First-principles data

Within DFT-r2SCAN, a small electron polaron in trigonal LaPdSbO6 (P312, #149) is found to have a self-trapping energy of 0.79 eV, an E_c − E_t of 1.81 eV, a lattice distortion energy of 1.02 eV and a hopping activation energy E_a of 0.36 eV.
The (101) surface of Ti3Ge (I-4) (ending in Ti over Ti and Ge) was studied in DFT-r2SCAN, where its work function Φ equals 3.66 eV.
Interstitial O (O_i) in rhombohedral BiAlO3 was studied in DFT-HSE06, where its (+/0) defect level above the top of the valence band equals 0.49 eV, its (+/0) defect level below the bottom of the conduction band equals 3.65 eV, its (0/2-) defect level above the top of the valence band equals 2.72 eV and its (0/2-) defect level below the bottom of the conduction band equals 1.42 eV.
γ-bismuth tungstate was studied in DFT-r2SCAN, where its computed E_g (direct) equals 2.57 eV and its computed E_g (with SOC) equals 2.54 eV.
Hf incorporated on the Dy sublattice (HfDy) in B-type dysprosium oxide (Wyckoff 4i, x = 0.47, y = 0, z = 0.19, growth conditions giving the defect its lowest formation energy) was studied in r2SCAN with HSE06 band edges, where its defect formation energy with E_F halfway between the VBM and CBM equals -1.62 eV.
Within r2SCAN+rVV10 with HSE06 band edges, In vacancy in Li2In2SiSe6 (Cc) (site 4a at 0.34 0.07 0.01, in the growth that favours it most) (remark: further charges may be stable) is found to have a defect formation energy at the valence band maximum (q = -3) of 6.75 eV.
A randomly mixed alloy of MgW0.65Mo0.35O4 (P2/c, #13) was studied in DFT-r2SCAN, where its mixing enthalpy equals -0.1 meV per atom, its ΔH_mix/[x(1 − x)] equals -0.004 eV per shared site, its ρ equals 6.12 g/cm3 and its (V − V_Vegard)/V_Vegard equals 0.0 %.
Within r2SCAN+rVV10, monoclinic C2H3BF4LiN (P21/c, #14) is found to have a repeat distance per layer in the bulk of 7.53 Å and a shortest interlayer contact of 2.54 Å.